Computed values

With PBE, we obtain for Ca2BiTaO6 in I4/m a density ρ of 6.502 g/cm^3, an average nearest-neighbor distance of 2.128 Å, a unit-cell parameter a of 5.839 Å, a c-axis length of 8.482 Å and an average Ca-site bond length (8 nearest neighbors) of 2.723 Å. Calculations on TiW₂N₃ in I4/mmm with r2SCAN yield a density ρ of 12.37 g/cm^3, an average nearest-neighbor distance of 2.099 Å, a unit-cell parameter a of 2.864 Å, a c-axis length of 14.98 Å and an average Ti-site bond length (6 nearest neighbors) of 2.305 Å. Calculations on cubic strontium fluoride (under biaxial strain of +1% in the (110) plane) with PBEsol yield a density ρ of 4.321 g/cm^3, an average nearest-neighbor distance of 2.493 Å, a minimum first-shell distance around F of 2.493 Å, a first-shell F bond distance (max.) of 2.513 Å and an ε_⊥ (normal to the (110) plane) of -0.844 %. In experiments on unstrained SrF2 (fluorite, Fm-3m), the density is 4.24 g/cm³. With PBE, we obtain for Pb₄C₃Ge in P4̄3m (-0.75% strain applied along the [110] axis) a density ρ of 8.755 g/cm^3, an average nearest-neighbor distance of 2.409 Å, a minimum first-shell distance around Ge of 2.609 Å, a first-shell Ge bond distance (max.) of 2.612 Å and an avg. transverse strain ε_T of 0.202 %. Calculations on LiYSe₂ in R3̄m with PBEsol yield a density ρ of 4.736 g/cm^3, an average nearest-neighbor distance of 2.803 Å, a unit-cell parameter a of 4.012 Å, a c-axis length of 19.16 Å and an average Y-site bond length (6 nearest neighbors) of 2.833 Å. With r2SCAN, we obtain for Mg₃Bi in Pm3̄m a density ρ of 4.896 g/cm^3, an average nearest-neighbor distance of 3.233 Å, a unit-cell parameter a of 4.572 Å and an average Bi-site bond length (12 nearest neighbors) of 3.233 Å. Calculations on luzonite-type In₀.₂₅Ga₀.₇₅P with PBE yield a density ρ of 4.188 g/cm^3, an average nearest-neighbor distance of 2.419 Å, a unit-cell parameter a of 5.621 Å and an average P-site bond length (4 nearest neighbors) of 2.435 Å. Calculations on VMo₂S₃Se₃ in P3m1 with PBE+D3(BJ) yield a density ρ of 5.876 g/cm^3, an average nearest-neighbor distance of 2.424 Å, a unit-cell parameter a of 3.219 Å, a c-axis length of 18.13 Å and an average V-site bond length (6 nearest neighbors) of 2.413 Å.